{"formula": "Cs4I6Sr", "sg": "R-3c, No. 167", "xc": "r2SCAN+rVV10", "mean phonon frequency (Cs) [cm-1]": 51, "mean phonon frequency (Sr) [cm-1]": 109, "mean phonon frequency (I) [cm-1]": 59}